Simulation summary

| crystal | case | functional | remark | result |
|---|---|---|---|---|
| atomic Cl adsorbate on Si-terminated tetragonal WSi2(112) with a preadsorbed N(CH3)2 density of 4.0 per nm² | supercell area of 1.24 nm² | r2SCAN+rVV10//rev-vdW-DF2 | the same calculation in rev-vdW-DF2 missed its lab check on clean surfaces | adsorption energy ΔE_ads (exothermic negative) -3.79 eV; shift in adsorption energy vs. the clean surface (positive if weaker) 0.14 eV |
| H-adsorbed wurtzite ZnO(10-10) (17.9 atoms/nm², initially bare) | reaction 1/2 H2(g) → H(surface), 1.34 nm² supercell | RPBE//r2SCAN+rVV10 | not checked against measurements; a rebuilt layer, which a real surface needn't reach | mean reaction energy between 11.9 nm⁻² and this coverage 0.10 eV |
| monoclinic Ga2O3 | complex of a Zr-for-Ga substitution and a Zn-for-Ga substitution, charge 0, on the Ga site with 6 O at 1.94 to 2.07 Å, atom: O with 1 Ga at 1.83 Å, 1 Zr at 1.97 Å and 1 Zn at 2.09 Å, 2.0 Å from the defect | r2SCAN | - | net Bader charge on O in the ground state -1.29 e; defect-induced change in the Bader charge on oxygen 0.01 e |
| Si vacancy near the interface of Al2O3 on the (0001) face of 4H-SiC | 5.9 Å into 4H-SiC from interface 1 (Si face, (0001), 4H-SiC/Al2O3), site bonded to 4 C | HSE06 | one site in one model; the defect moves or rebonds away from this site; this method missed its lab check | C-13 Fermi-contact coupling constant of the atom with the highest spin density, charge state 0 63.4 MHz |